Simulation summary

[PBE] ordered NbAs0.125P0.875 [No. 5], +3% shear strain between [100] and [010]: E_strain = 4.529 meV atom⁻¹, shear component of the stress tensor = 3.037 GPa
[PET-MAD-S 1.6 (machine-learned potential)] Ta3AlC2 MAX phase, +1% uniaxial strain along [1-100]: E_strain = 0.700 meV atom⁻¹, σ (uniaxial, tension positive) = 1.881 GPa
[PET-OMat-S (machine-learned potential)] Ir2Pd [I4/mmm], +1.6% biaxial strain in the (001) plane: E_strain = 9.076 meV atom⁻¹, average in-plane stress (σxx + σyy)/2 (tensile > 0) = 6.023 GPa
[CHGNet 0.3.0 (machine-learned potential)] TiPtSi [No. 216], +1% uniaxial strain along [001], other dimensions held: E_strain = 0.781 meV atom⁻¹, σ (uniaxial, tension positive) = 1.749 GPa
[PBE] α-cristobalite SiO2, +2% uniaxial strain along [110]: E_strain = 0.786 meV atom⁻¹, σ (uniaxial, tension positive) = 1.153 GPa
[PBEsol] Sc2InN3 [No. 71], -2.4% biaxial strain in the (001) plane: E_strain = 19.25 meV atom⁻¹, average in-plane stress (σxx + σyy)/2 (tensile > 0) = -11.10 GPa
[r2SCAN] ZrSeTe, sheet, +1.5% biaxial strain in its plane: E_strain = 3.378 meV atom⁻¹, mean normal membrane stress (tension positive) = 0.981 N/m
[TPSS] zincblende Si0.5Ge0.5, +1.8% shear strain between [110] and [001]: E_strain = 1.521 meV atom⁻¹, shear component of the stress tensor = 1.239 GPa
[PBE] ordered Sn0.2Si0.8C [No. 156], +2% uniaxial strain along [0001]: E_strain = 6.397 meV atom⁻¹, σ (uniaxial, tension positive) = 8.776 GPa
[MACE-MPA-0+D3(BJ) (machine-learned potential)] HfSi2O6 [No. 21], -1% uniaxial strain along [010]: E_strain = 0.360 meV atom⁻¹, σ (uniaxial, tension positive) = -0.671 GPa
[GFN1-xTB (tight binding)] BN [No. 42], -1.2% biaxial strain in the (010) plane: E_strain = 9.274 meV atom⁻¹, average in-plane stress (σxx + σyy)/2 (tensile > 0) = -13.72 GPa
[MACE-MPA-0 (machine-learned potential)] BaSrIrO4 [I4mm], -1.2% biaxial strain in the (001) plane: E_strain = 2.893 meV atom⁻¹, average in-plane stress (σxx + σyy)/2 (tensile > 0) = -2.618 GPa
[PET-OMAD-S (machine-learned potential)] In6PAs5 [No. 156], +2.4% biaxial strain in the (0001) plane, other dimensions held: E_strain = 12.71 meV atom⁻¹, average in-plane stress (σxx + σyy)/2 (tensile > 0) = 2.849 GPa
[SevenNet-l3i5+D3(BJ) (machine-learned potential)] ordered GaSe0.75S0.25 [No. 156], -2.4% biaxial strain in the (0001) plane: E_strain = 10.92 meV atom⁻¹, average in-plane stress (σxx + σyy)/2 (tensile > 0) = -3.189 GPa
[PBEsol] ordered BaS0.5Te0.5 [No. 166], +1.5% biaxial strain in the (0001) plane: E_strain = 2.726 meV atom⁻¹, average in-plane stress (σxx + σyy)/2 (tensile > 0) = 0.826 GPa
[PBE] YSiGeNbS8 [No. 119], -3% biaxial strain in the (001) plane: E_strain = 16.71 meV atom⁻¹, average in-plane stress (σxx + σyy)/2 (tensile > 0) = -4.292 GPa
[PBE] Al3V3N8 [No. 166], -4.5% biaxial strain in the (0001) plane, other dimensions held: E_strain = 74.96 meV atom⁻¹, average in-plane stress (σxx + σyy)/2 (tensile > 0) = -29.42 GPa
[rigid-ion Morse (force field)] Ba2SrTi3O9 [No. 38], +2.4% biaxial strain in the (001) plane, other dimensions held (remark: doubtful): E_strain = 16.92 meV atom⁻¹, average in-plane stress (σxx + σyy)/2 (tensile > 0) = 8.480 GPa
[PET-MAD-S 1.6 (machine-learned potential)] Li4ZrS3O [No. 36], +1.6% uniaxial strain along [100]: E_strain = 0.732 meV atom⁻¹, σ (uniaxial, tension positive) = 0.856 GPa
[PBEsol] GeSi2 [No. 156], -2.4% biaxial strain in the (11-20) plane, other dimensions held: E_strain = 16.77 meV atom⁻¹, average in-plane stress (σxx + σyy)/2 (tensile > 0) = -5.646 GPa
[PBE] GeSb2Te4, sheet, +2% uniaxial strain along a shortest lattice vector, other dimensions held: E_strain = 2.409 meV atom⁻¹, uniaxial stress (tension positive) = 1.695 N/m
[PBE] MgCd3Zn2O6 [No. 8], +1.6% biaxial strain in the (001) plane: E_strain = 2.911 meV atom⁻¹, average in-plane stress (σxx + σyy)/2 (tensile > 0) = 2.008 GPa
[RPBE] zincblende AlN, +1% uniaxial strain along [001]: E_strain = 0.630 meV atom⁻¹, σ (uniaxial, tension positive) = 1.898 GPa
[GFN1-xTB (tight binding)] Ga5PAs4 [R3m], +0.5% biaxial strain in the (0001) plane: E_strain = 0.437 meV atom⁻¹, average in-plane stress (σxx + σyy)/2 (tensile > 0) = 0.600 GPa
[PET-OMAD-S (machine-learned potential)] In5Ga3Te8 [C2], -0.8% biaxial strain in the (100) plane: E_strain = 0.657 meV atom⁻¹, average in-plane stress (σxx + σyy)/2 (tensile > 0) = -0.468 GPa
[PBE] ordered Na0.8Li0.2Br [No. 139], -0.5% uniaxial strain along [001]: E_strain = 0.073 meV atom⁻¹, σ (uniaxial, tension positive) = -0.178 GPa
[rev-vdW-DF2] HgBr [No. 139], -0.8% uniaxial strain along [100]: E_strain = 0.028 meV atom⁻¹, σ (uniaxial, tension positive) = -0.028 GPa
[PBEsol] Li3PS4 [No. 121], +1% uniaxial strain along [110]: E_strain = 0.156 meV atom⁻¹, σ (uniaxial, tension positive) = 0.260 GPa
[r2SCAN] WMo2Si6 [No. 21], +2% biaxial strain in the (010) plane: E_strain = 16.51 meV atom⁻¹, average in-plane stress (σxx + σyy)/2 (tensile > 0) = 9.767 GPa
[MACE-MPA-0 (machine-learned potential)] lithium niobate-type TiFeO3, -0.5% biaxial strain in the (0001) plane: E_strain = 0.378 meV atom⁻¹, average in-plane stress (σxx + σyy)/2 (tensile > 0) = -1.114 GPa
[PET-OMAD-S (machine-learned potential)] NbV4Si3 [No. 140], +1.2% biaxial strain in the (001) plane: E_strain = 4.879 meV atom⁻¹, average in-plane stress (σxx + σyy)/2 (tensile > 0) = 4.773 GPa
[CHGNet 0.3.0 (machine-learned potential)] InGa2AlP4 [No. 6], +1.5% biaxial strain in the (010) plane, other dimensions held: E_strain = 4.489 meV atom⁻¹, average in-plane stress (σxx + σyy)/2 (tensile > 0) = 2.123 GPa